Relaxed structures from a DFT study of a Ge dangling bond (backed by three Ge) near the interface of GeO2 on Ge(001)

They can include metastable forms and reference structures, such as a clean host or a free molecule. Learned potentials proposed many of the starting structures, and made any amorphous part.

A reaction's end (Ge124H7O64, net moment 1 μB), relaxed in r2SCAN:
195
Lattice="11.3532 0 0 0 11.3532 0 0.4811 -0.3806 28.5721" pbc="T T T"
O 5.027 4.828 0.181
H 4.397 9.356 0.182
O 5.726 0.468 0.566
O 10.79 5.761 0.802
H 10.153 6.505 0.788
O 3.187 2.852 0.851
O 8.833 8.014 0.876
Ge 7.135 1.282 1.303
Ge 2.107 7.482 1.364
Ge 9.892 9.406 1.384
Ge 2.008 1.667 1.473
Ge 4.289 4.043 1.59
Ge 9.993 4.289 1.626
Ge 3.909 9.212 1.61
Ge 7.478 7.099 1.708
Ge 8.631 11.163 2.626
Ge 0.234 2.808 2.768
Ge 2.98 5.667 2.827
Ge 0.276 8.379 2.786
Ge 3.076 11.215 2.776
Ge 5.914 2.751 2.866
Ge 5.811 8.407 2.908
Ge 8.659 5.577 3.164
Ge 10.09 1.284 4.076
Ge 4.495 1.267 4.233
Ge 1.562 9.906 4.229
Ge 7.26 9.872 4.231
Ge 1.593 4.224 4.255
Ge 4.467 6.928 4.319
Ge 10.233 7.027 4.327
Ge 7.22 4.107 4.416
Ge 0.13 -0.061 5.624
Ge 3.038 2.737 5.599
Ge 8.735 2.667 5.646
Ge 3.011 8.436 5.62
Ge 8.714 8.456 5.633
Ge 0.221 5.579 5.746
Ge 5.888 11.258 5.701
Ge 5.825 5.55 5.787
Ge 1.582 1.348 7.026
Ge 7.308 1.307 7.111
Ge 4.398 4.119 7.134
Ge 10.122 4.13 7.078
Ge 1.638 7.021 7.109
Ge 7.299 7.029 7.069
Ge 4.437 9.827 7.065
Ge 10.097 9.867 7.086
Ge 3 -0.085 8.432
Ge 8.699 -0.097 8.544
Ge 0.199 2.741 8.496
Ge 5.868 2.725 8.505
Ge 3.02 5.584 8.539
Ge 8.698 5.586 8.455
Ge 0.179 8.432 8.481
Ge 5.862 8.42 8.492
Ge 4.41 1.309 9.881
Ge 10.142 1.329 9.931
Ge 1.587 4.158 9.941
Ge 7.282 4.19 9.88
Ge 4.464 7.003 9.932
Ge 10.104 6.993 9.89
Ge 1.614 9.848 9.874
Ge 7.257 9.837 9.938
Ge 0.217 -0.116 11.313
Ge 5.789 -0.103 11.316
Ge 3.032 2.731 11.332
Ge 8.719 2.806 11.286
Ge 5.866 5.561 11.334
Ge 11.51 5.587 11.324
Ge 8.683 8.399 11.325
Ge 3.034 8.454 11.306
Ge 7.21 1.414 12.601
Ge 1.641 1.275 12.749
Ge 1.599 7.027 12.68
Ge 10.142 9.816 12.707
Ge 4.43 4.165 12.765
Ge 10.115 4.181 12.78
Ge 7.257 6.983 12.756
Ge 4.396 9.854 12.806
Ge 8.638 -0.021 13.895
Ge 11.583 2.705 14.111
Ge 2.975 5.615 14.114
Ge 5.854 2.736 14.171
Ge 8.695 5.622 14.2
Ge 5.801 8.383 14.166
Ge 11.584 8.396 14.163
Ge 3.005 -0.093 14.303
Ge 7.326 9.883 15.322
Ge 10.072 1.258 15.378
Ge 1.633 4.139 15.525
Ge 7.261 4.182 15.581
Ge 4.293 7.034 15.63
Ge 10.188 6.979 15.62
Ge 4.528 1.284 15.688
Ge 1.559 9.8 15.738
Ge 9.17 8.977 16.593
Ge 10.899 10.792 16.745
Ge 8.935 2.877 16.781
Ge 6.034 -0.219 16.915
Ge 3.34 3.059 16.945
Ge 11.351 5.26 16.94
Ge 5.65 5.474 16.902
O 10.092 4.079 17.327
Ge 2.951 8.408 17.261
O 4.499 4.275 17.553
H 6.909 0.609 17.85
O 6.415 6.437 18.199
O 8.375 8.906 18.196
O 8.431 2.13 18.317
H 0.565 5.569 18.306
O 10.818 0.198 18.369
O 2.509 2.516 18.419
Ge 4.688 9.731 18.377
O 2.076 7.407 18.521
O 3.943 -0.248 19.229
O 10.644 7.525 19.262
O 6.738 3.895 19.565
O 5.48 8.747 19.638
O 1.125 9.725 19.619
Ge 0.936 7.99 19.726
Ge 9.19 8.447 19.667
Ge 8.231 2.984 19.817
Ge 6.368 7.246 19.751
Ge 11.117 10.796 19.905
Ge 2.626 3.007 20.088
O 9.654 3.924 20.149
O 3.848 4.235 20.3
O 7.962 7.516 20.465
O 9.758 9.863 20.536
O 1.142 3.785 20.551
Ge 5.516 4.426 20.725
Ge 3.965 0.236 20.892
O 11.595 0.696 20.987
O 5.697 6.15 20.961
O 2.925 1.614 21.091
O 8.025 1.887 21.162
Ge 10.938 3.845 21.323
O 5.602 0.65 21.351
O 1.186 7.559 21.4
O 3.456 10.241 21.866
Ge 6.55 1.901 22.106
O 10.783 5.393 22.078
O 5.868 3.514 22.177
O 5.688 8.466 22.5
O 10.669 2.679 22.596
Ge 11.305 1.053 22.67
Ge 0.384 6.691 22.699
Ge 4.388 9.489 23.131
O 10.199 -0.124 23.284
O 7.704 6.416 23.536
O 3.393 2.972 23.624
Ge 6.108 7.152 23.609
O 10.457 7.533 23.606
O 1.386 1.002 23.667
O 1.707 6.145 23.7
O 4.687 6.086 23.71
O 6.914 1.536 23.757
O 3.2 8.548 24.002
H 3.996 3.57 24.082
O 4.964 10.788 24.156
Ge 3.194 6.831 24.338
Ge 9.191 6.683 24.502
O 7.88 10.36 24.515
Ge 6.504 0.083 24.627
Ge 2.136 2.273 24.599
Ge 9.466 -0.278 24.873
O 0.917 3.504 24.865
O 9.903 5.141 24.984
O 5.981 8.115 25.086
H 9.399 1.038 25.617
O 10.221 9.797 25.774
Ge 11.078 4.223 25.869
O 3.145 6.453 26.04
O 8.669 7.51 25.965
O 2.857 1.635 26.058
O 6.374 0.626 26.286
O 1.531 10.483 26.294
O 0.693 7.822 26.475
Ge 7.03 7.939 26.453
O 10.328 2.977 26.842
Ge 11.561 9.462 26.805
Ge 2.638 0.224 27.061
O 0.716 5.185 27.052
O 6.34 6.591 27.311
Ge 1.896 6.755 27.257
O 6.869 9.401 27.404
O 4.125 10.7 27.387
Ge 5.872 10.863 27.526
O 8.105 4.373 27.65
H 11.669 5.168 28.008
Ge 9.235 3.151 28.234
O 1.815 0.673 28.534
O 8.464 1.582 28.457
Ge 6.943 5.428 28.474
O 11.114 9.683 28.485

A reaction's end (Ge124H7O64, net moment 1 μB), relaxed in r2SCAN:
195
Lattice="11.3532 0 0 0 11.3532 0 0.4811 -0.3806 28.5721" pbc="T T T"
O 5.01 4.781 0.098
H 0.41 4.997 0.056
H 4.45 9.325 0.122
O 5.776 0.538 0.595
O 8.335 8.375 0.722
O 3.174 2.77 0.86
O 0.438 4.836 1.03
Ge 9.638 9.525 1.206
Ge 7.183 1.372 1.313
H 10.603 6.895 1.331
Ge 2.114 7.48 1.253
Ge 1.959 1.626 1.496
Ge 4.261 4.018 1.518
Ge 3.914 9.196 1.529
Ge 10.226 4.165 1.6
Ge 7.427 7.125 1.658
Ge 11.261 8.007 2.218
Ge 2.914 5.631 2.734
Ge 3.059 11.162 2.747
Ge 8.587 11.197 2.663
Ge 5.908 2.798 2.839
Ge 0.165 2.602 2.898
Ge 5.728 8.314 2.921
Ge 8.813 5.624 2.989
Ge 10.056 1.153 4.195
Ge 4.501 1.26 4.183
Ge 1.547 4.177 4.203
Ge 1.579 9.831 4.215
Ge 7.192 9.844 4.185
Ge 7.311 4.167 4.277
Ge 4.389 6.848 4.304
Ge 10.241 7.07 4.292
Ge 3.031 2.723 5.553
Ge 8.713 2.673 5.618
Ge 2.994 8.373 5.628
Ge 8.693 8.462 5.592
Ge 5.851 5.508 5.71
Ge 0.221 5.581 5.698
Ge 0.133 11.17 5.656
Ge 5.864 11.246 5.673
Ge 1.584 1.317 6.986
Ge 10.113 4.131 7.039
Ge 7.287 7.008 7.018
Ge 4.424 9.81 7.043
Ge 7.291 1.299 7.082
Ge 4.423 4.085 7.084
Ge 1.62 6.981 7.114
Ge 10.078 9.804 7.109
Ge 2.989 -0.107 8.414
Ge 8.681 5.568 8.425
Ge 8.69 -0.107 8.52
Ge 0.193 2.726 8.453
Ge 5.856 2.693 8.491
Ge 3.035 5.544 8.506
Ge 0.157 8.375 8.497
Ge 5.866 8.403 8.46
Ge 4.401 1.281 9.871
Ge 10.14 1.317 9.901
Ge 1.595 4.125 9.912
Ge 7.275 4.166 9.856
Ge 4.468 6.979 9.899
Ge 10.081 6.951 9.895
Ge 1.601 9.823 9.853
Ge 7.255 9.819 9.919
Ge 0.211 -0.133 11.292
Ge 5.786 -0.129 11.303
Ge 3.028 2.704 11.324
Ge 8.717 2.784 11.263
Ge 5.865 5.542 11.312
Ge 11.509 5.548 11.306
Ge 3.035 8.43 11.277
Ge 8.677 8.381 11.32
Ge 7.212 1.39 12.586
Ge 1.635 1.248 12.739
Ge 4.435 4.147 12.75
Ge 1.599 7.003 12.652
Ge 7.248 6.963 12.745
Ge 10.143 9.803 12.696
Ge 10.115 4.149 12.765
Ge 4.394 9.826 12.79
Ge 8.637 -0.041 13.892
Ge 11.579 2.675 14.103
Ge 2.978 5.6 14.096
Ge 0.242 8.38 14.143
Ge 5.865 2.721 14.158
Ge 8.694 5.599 14.178
Ge 5.794 8.36 14.164
Ge 3.004 -0.121 14.292
Ge 7.331 9.854 15.319
Ge 10.068 1.237 15.382
Ge 1.64 4.116 15.5
Ge 7.272 4.167 15.581
Ge 4.283 7.016 15.632
Ge 10.194 6.957 15.585
Ge 4.537 1.262 15.665
Ge 1.566 9.774 15.742
Ge 9.178 8.941 16.586
Ge 10.896 10.763 16.738
Ge 8.954 2.872 16.794
Ge 3.35 3.037 16.921
Ge 11.369 5.254 16.909
Ge 5.651 5.459 16.897
Ge 6.048 11.126 16.903
O 10.129 4.064 17.327
Ge 2.965 8.4 17.289
O 4.502 4.253 17.539
H 6.933 0.615 17.818
O 6.391 6.446 18.188
O 8.408 8.84 18.195
O 8.452 2.155 18.343
H 0.6 5.617 18.253
O 10.793 0.169 18.358
O 2.524 2.479 18.388
Ge 4.716 9.732 18.387
O 2.109 7.432 18.586
O 3.971 -0.244 19.227
O 10.688 7.504 19.333
O 6.726 3.911 19.562
O 5.519 8.76 19.648
Ge 9.208 8.405 19.684
O 1.117 9.753 19.661
Ge 8.236 3.031 19.829
Ge 6.367 7.234 19.755
Ge 0.969 8.015 19.794
Ge 11.084 10.8 19.913
Ge 2.607 2.986 20.055
O 9.623 4.025 20.164
O 3.836 4.199 20.299
O 1.117 3.789 20.443
O 7.969 7.47 20.465
O 9.735 9.847 20.536
Ge 5.5 4.427 20.723
Ge 3.975 0.255 20.889
O 5.647 6.154 20.946
O 11.512 0.737 20.971
O 2.866 1.585 21.061
O 8.041 1.94 21.179
O 5.602 0.719 21.328
Ge 10.954 3.92 21.287
O 1.251 7.615 21.472
O 3.5 10.248 21.861
Ge 6.564 1.935 22.121
O 10.872 5.459 22.059
O 5.865 3.544 22.191
Ge 11.215 1.117 22.649
O 10.701 2.78 22.576
O 5.696 8.45 22.564
Ge 0.414 6.754 22.76
Ge 4.416 9.524 23.15
O 9.983 0.053 23.217
O 3.39 2.803 23.617
O 10.437 7.583 23.592
O 1.241 0.978 23.72
O 7.699 6.441 23.669
Ge 6.108 7.192 23.742
O 6.957 1.549 23.759
O 4.66 6.155 23.891
O 1.687 6.263 23.861
H 3.915 3.514 24.004
O 3.204 8.644 24.046
O 4.996 10.842 24.144
Ge 3.182 6.956 24.485
Ge 2.073 2.237 24.608
Ge 9.222 6.755 24.579
O 7.888 10.369 24.619
Ge 6.528 0.118 24.657
Ge 9.493 -0.269 24.871
O 0.981 3.575 24.859
O 10.015 5.266 25.072
O 6.002 8.21 25.174
O 10.494 9.787 25.452
H 9.484 0.957 25.76
Ge 11.218 4.343 25.939
O 8.719 7.651 26.01
O 2.747 1.57 26.076
O 3.105 6.756 26.221
O 6.367 0.696 26.301
Ge 7.072 8.009 26.53
O 1.658 10.25 26.471
O 10.409 3.046 26.808
Ge 11.48 9.497 26.84
O 0.457 7.789 26.92
Ge 2.62 0.186 27.119
O 0.863 5.192 27.131
O 6.39 6.597 27.293
Ge 1.783 6.719 27.387
O 6.876 9.472 27.463
O 4.156 10.784 27.491
Ge 5.9 10.943 27.561
O 8.154 4.38 27.681
Ge 9.352 3.204 28.221
O 10.644 9.991 28.303
O 8.544 1.647 28.482
Ge 6.936 5.399 28.457
O 1.745 0.639 28.564

A reaction's end (Ge124H7O64, net moment 1 μB), relaxed in r2SCAN:
195
Lattice="11.3532 0 0 0 11.3532 0 0.4811 -0.3806 28.5721" pbc="T T T"
O 5.039 4.837 0.207
H 4.415 9.343 0.182
O 5.724 0.482 0.559
H 1.031 4.455 0.793
O 0.235 5.01 0.782
O 8.69 8.215 0.785
O 3.048 2.981 0.937
Ge 7.151 1.272 1.296
Ge 2.115 7.461 1.369
Ge 9.904 9.406 1.374
Ge 2.023 1.627 1.523
Ge 4.3 4.067 1.628
Ge 10.192 4.101 1.613
Ge 3.94 9.17 1.612
Ge 7.543 7.122 1.662
Ge 8.65 11.149 2.632
Ge 0.289 8.367 2.78
Ge 3.151 11.186 2.778
Ge 0.235 2.609 2.922
Ge 5.945 2.747 2.855
Ge 2.995 5.671 2.881
Ge 5.838 8.345 2.915
Ge 8.861 5.601 3.007
Ge 10.071 1.17 4.188
Ge 4.544 1.258 4.244
Ge 7.279 9.837 4.22
Ge 1.597 9.892 4.219
Ge 7.349 4.146 4.297
Ge 1.611 4.172 4.27
Ge 10.297 7.017 4.342
Ge 4.495 6.909 4.357
Ge 3.075 2.71 5.614
Ge 8.75 2.671 5.646
Ge 3.038 8.425 5.634
Ge 8.745 8.43 5.629
Ge 5.916 5.519 5.745
Ge 0.166 11.219 5.678
Ge 5.926 11.233 5.705
Ge 0.26 5.547 5.761
Ge 1.614 1.321 7.039
Ge 7.333 1.298 7.111
Ge 4.47 4.098 7.111
Ge 10.149 4.111 7.089
Ge 1.673 6.997 7.118
Ge 7.337 7.006 7.07
Ge 4.465 9.814 7.075
Ge 10.126 9.809 7.117
Ge 3.03 -0.105 8.449
Ge 8.732 -0.113 8.54
Ge 0.229 2.719 8.502
Ge 5.896 2.699 8.516
Ge 3.077 5.561 8.524
Ge 8.728 5.566 8.466
Ge 0.208 8.386 8.509
Ge 5.894 8.399 8.491
Ge 4.435 1.291 9.895
Ge 10.171 1.308 9.937
Ge 1.629 4.142 9.932
Ge 7.309 4.169 9.886
Ge 4.497 6.984 9.935
Ge 10.129 6.962 9.913
Ge 1.641 9.825 9.883
Ge 7.285 9.822 9.936
Ge 0.242 -0.138 11.322
Ge 5.817 -0.123 11.323
Ge 3.055 2.715 11.341
Ge 8.746 2.785 11.291
Ge 5.894 5.542 11.34
Ge 0.192 5.559 11.331
Ge 3.062 8.432 11.311
Ge 8.708 8.384 11.331
Ge 7.234 1.397 12.608
Ge 1.621 7.012 12.686
Ge 10.163 9.8 12.717
Ge 1.661 1.259 12.756
Ge 4.454 4.151 12.771
Ge 10.143 4.159 12.786
Ge 7.281 6.968 12.761
Ge 4.42 9.836 12.81
Ge 8.658 -0.037 13.906
Ge 0.248 2.683 14.122
Ge 2.996 5.601 14.117
Ge 5.877 2.722 14.175
Ge 8.722 5.607 14.202
Ge 0.25 8.38 14.172
Ge 5.823 8.366 14.172
Ge 3.025 -0.11 14.307
Ge 7.343 9.868 15.331
Ge 10.085 1.243 15.394
Ge 1.648 4.128 15.526
Ge 7.282 4.174 15.585
Ge 4.309 7.022 15.633
Ge 10.206 6.965 15.633
Ge 4.547 1.272 15.689
Ge 1.573 9.791 15.745
Ge 9.185 8.965 16.604
Ge 8.945 2.864 16.793
Ge 10.914 10.782 16.764
Ge 3.354 3.048 16.94
Ge 5.665 5.464 16.904
Ge 6.045 11.121 16.92
Ge 11.367 5.241 16.95
O 10.117 4.052 17.34
Ge 2.963 8.396 17.26
O 4.515 4.262 17.55
H 6.92 0.592 17.859
O 6.419 6.438 18.2
O 8.38 8.905 18.204
O 8.418 2.124 18.326
H 0.587 5.547 18.315
O 10.821 0.191 18.389
O 2.512 2.505 18.408
Ge 4.688 9.729 18.379
O 2.079 7.39 18.512
O 3.931 -0.252 19.224
O 10.639 7.511 19.251
O 6.708 3.892 19.554
O 5.488 8.754 19.641
O 1.126 9.707 19.598
Ge 0.933 7.973 19.71
Ge 9.191 8.436 19.674
Ge 8.198 2.98 19.823
Ge 6.366 7.248 19.752
Ge 11.128 10.778 19.92
Ge 2.606 3.013 20.073
O 9.618 3.92 20.16
O 3.808 4.262 20.279
O 1.104 3.761 20.521
O 7.959 7.51 20.471
O 9.77 9.844 20.55
Ge 5.48 4.437 20.703
Ge 3.94 0.238 20.886
O 11.628 0.655 21.017
O 5.672 6.157 20.952
O 2.928 1.635 21.088
O 7.981 1.894 21.174
Ge 10.914 3.829 21.32
O 5.576 0.637 21.361
O 1.17 7.549 21.387
O 3.403 10.255 21.862
Ge 6.497 1.915 22.105
O 10.765 5.378 22.07
O 5.814 3.526 22.157
O 5.614 8.471 22.509
O 10.653 2.655 22.59
Ge 11.332 1.044 22.692
Ge 11.695 6.699 22.681
Ge 4.323 9.506 23.137
O 10.276 -0.163 23.346
O 7.623 6.421 23.516
O 10.389 7.543 23.55
O 3.376 3.05 23.634
Ge 6.033 7.163 23.622
O 1.416 1.065 23.681
O 4.607 6.105 23.745
O 1.644 6.169 23.709
O 6.83 1.576 23.767
O 3.135 8.578 24.017
H 3.954 3.693 24.063
O 4.905 10.802 24.164
Ge 3.117 6.863 24.369
Ge 9.124 6.696 24.451
O 7.841 10.41 24.46
Ge 6.446 0.104 24.618
Ge 2.127 2.353 24.619
Ge 9.391 -0.174 24.864
O 0.905 3.585 24.882
O 9.803 5.132 24.913
O 5.936 8.126 25.099
H 9.246 1.211 25.452
Ge 10.998 4.275 25.829
O 8.654 7.577 25.898
O 10.054 10.046 26.007
O 2.848 1.729 26.088
O 3.023 6.503 26.072
O 6.34 0.627 26.285
O 0.643 7.99 26.284
O 1.46 10.631 26.271
Ge 7.017 7.947 26.444
O 10.334 2.982 26.804
Ge 11.513 9.585 26.798
O 0.463 5.383 27.011
Ge 2.609 0.304 27.069
Ge 1.724 6.912 27.22
O 6.383 6.553 27.272
O 6.817 9.398 27.401
O 4.079 10.752 27.419
Ge 5.837 10.868 27.528
O 8.134 4.34 27.702
H 0.501 4.978 27.955
Ge 9.291 3.126 28.237
O 8.498 1.567 28.46
Ge 6.966 5.422 28.48
O 11.277 9.627 28.535
O 1.8 0.745 28.556

A reaction's end (Ge124H7O64, net moment 1 μB), relaxed in r2SCAN:
195
Lattice="11.3532 0 0 0 11.3532 0 0.4811 -0.3806 28.5721" pbc="T T T"
O 5.088 4.723 0.067
H 11.174 5.624 0.121
H 4.436 9.329 0.116
O 5.782 0.52 0.6
O 3.361 2.604 0.82
O 8.521 8.24 0.804
O 10.86 5.795 1.039
Ge 2.045 7.552 1.239
Ge 7.199 1.339 1.308
H 1.709 4.626 1.289
Ge 9.75 9.441 1.313
Ge 2.015 1.617 1.454
Ge 4.342 3.949 1.477
Ge 3.905 9.195 1.523
Ge 10.048 4.308 1.632
Ge 7.439 7.083 1.67
Ge 2.604 5.404 2.33
Ge 8.602 11.166 2.646
Ge 0.187 8.381 2.652
Ge 0.212 2.745 2.776
Ge 3.045 11.157 2.757
Ge 5.942 2.768 2.87
Ge 5.717 8.294 2.894
Ge 8.659 5.576 3.121
Ge 10.069 1.243 4.081
Ge 4.491 1.246 4.177
Ge 1.562 4.196 4.228
Ge 7.19 9.828 4.176
Ge 1.496 9.856 4.168
Ge 4.34 6.841 4.271
Ge 10.223 7.019 4.27
Ge 7.22 4.137 4.409
Ge 3.038 2.726 5.556
Ge 8.716 2.655 5.626
Ge 2.929 8.385 5.579
Ge 8.689 8.441 5.577
Ge 0.103 11.246 5.606
Ge 0.199 5.569 5.712
Ge 5.853 11.226 5.665
Ge 5.768 5.54 5.757
Ge 1.568 1.328 6.973
Ge 7.274 7.017 7.023
Ge 4.395 9.788 7.012
Ge 7.283 1.279 7.077
Ge 4.384 4.087 7.117
Ge 10.105 4.114 7.051
Ge 1.596 6.99 7.105
Ge 10.067 9.833 7.064
Ge 2.973 -0.109 8.396
Ge 8.67 5.566 8.423
Ge 0.185 2.716 8.461
Ge 5.849 2.69 8.487
Ge 2.996 5.55 8.519
Ge 5.837 8.402 8.453
Ge 11.492 8.401 8.474
Ge 8.675 11.232 8.517
Ge 1.588 9.828 9.846
Ge 4.388 1.277 9.86
Ge 10.125 1.306 9.899
Ge 1.568 4.126 9.924
Ge 7.264 4.163 9.854
Ge 4.447 6.977 9.899
Ge 10.069 6.965 9.88
Ge 7.232 9.814 9.914
Ge 0.198 -0.135 11.292
Ge 5.77 -0.129 11.3
Ge 3.016 2.704 11.321
Ge 8.704 2.78 11.262
Ge 5.85 5.539 11.309
Ge 11.486 5.556 11.305
Ge 3.017 8.431 11.275
Ge 8.658 8.379 11.315
Ge 7.198 1.387 12.585
Ge 1.623 1.248 12.737
Ge 4.422 4.145 12.749
Ge 1.584 7.003 12.652
Ge 7.234 6.959 12.743
Ge 10.128 9.799 12.693
Ge 10.097 4.151 12.764
Ge 4.379 9.826 12.788
Ge 8.626 -0.041 13.892
Ge 11.567 2.679 14.101
Ge 2.965 5.599 14.095
Ge 11.58 8.379 14.143
Ge 5.853 2.719 14.158
Ge 8.678 5.595 14.181
Ge 5.782 8.359 14.161
Ge 2.991 -0.123 14.292
Ge 7.319 9.853 15.318
Ge 10.058 1.237 15.383
Ge 1.627 4.116 15.503
Ge 7.261 4.161 15.585
Ge 4.272 7.015 15.631
Ge 10.179 6.957 15.585
Ge 4.523 1.262 15.665
Ge 1.554 9.77 15.742
Ge 9.167 8.941 16.587
Ge 10.888 10.762 16.738
Ge 8.946 2.87 16.801
Ge 6.037 -0.226 16.901
Ge 3.337 3.036 16.927
Ge 11.356 5.257 16.909
Ge 5.641 5.458 16.896
O 10.112 4.072 17.331
Ge 2.956 8.399 17.293
O 4.493 4.252 17.54
H 6.923 0.619 17.813
O 6.385 6.448 18.182
O 8.405 8.838 18.2
H 0.589 5.624 18.252
O 10.797 0.162 18.36
O 8.46 2.152 18.354
O 2.514 2.478 18.395
Ge 4.711 9.731 18.387
O 2.105 7.43 18.593
O 3.972 -0.245 19.232
O 10.687 7.504 19.344
O 6.739 3.915 19.565
O 5.518 8.76 19.647
Ge 9.206 8.405 19.689
O 1.118 9.748 19.68
Ge 8.245 3.03 19.84
Ge 6.365 7.234 19.75
Ge 0.969 8.01 19.807
Ge 11.084 10.798 19.919
Ge 2.609 2.977 20.065
O 9.634 4.02 20.184
O 3.843 4.186 20.296
O 1.124 3.783 20.469
O 7.966 7.467 20.464
O 9.731 9.85 20.538
Ge 5.505 4.426 20.72
Ge 3.981 0.246 20.896
O 5.64 6.154 20.938
O 11.514 0.741 20.969
O 2.869 1.573 21.068
O 8.043 1.938 21.188
O 5.606 0.721 21.332
Ge 10.961 3.911 21.313
O 1.26 7.6 21.481
O 3.518 10.23 21.861
Ge 6.564 1.94 22.126
O 10.884 5.447 22.095
O 5.874 3.551 22.191
O 10.706 2.764 22.597
O 5.727 8.444 22.569
Ge 11.247 1.108 22.656
Ge 0.444 6.739 22.783
O 10.054 0.007 23.238
Ge 4.438 9.511 23.152
O 3.409 2.84 23.604
O 10.484 7.575 23.636
O 1.291 0.987 23.704
O 7.743 6.442 23.689
O 6.948 1.563 23.769
Ge 6.151 7.193 23.751
O 4.71 6.148 23.907
O 1.738 6.236 23.855
H 3.949 3.534 24.003
O 3.235 8.625 24.056
O 5.004 10.84 24.14
Ge 3.223 6.936 24.495
Ge 2.115 2.242 24.604
Ge 9.266 6.739 24.613
O 7.899 10.39 24.604
Ge 6.53 0.124 24.659
Ge 9.493 -0.238 24.883
O 1.007 3.558 24.897
O 10.061 5.251 25.109
O 6.041 8.225 25.175
O 10.412 9.818 25.574
H 9.47 1.027 25.715
O 2.823 1.551 26.045
Ge 11.26 4.331 25.989
O 8.744 7.62 26.046
O 3.15 6.718 26.23
O 6.382 0.684 26.31
O 1.659 10.265 26.425
Ge 7.097 8.006 26.537
O 0.501 7.765 26.745
Ge 11.516 9.471 26.85
O 10.453 3.036 26.864
Ge 2.655 0.169 27.086
O 0.915 5.175 27.181
O 6.391 6.606 27.304
Ge 1.797 6.738 27.363
O 6.918 9.462 27.486
O 4.177 10.733 27.453
O 8.17 4.379 27.599
Ge 5.917 10.923 27.565
Ge 9.327 3.199 28.222
Ge 6.978 5.388 28.424
O 10.841 9.861 28.42
O 1.783 0.642 28.527
O 8.539 1.629 28.469
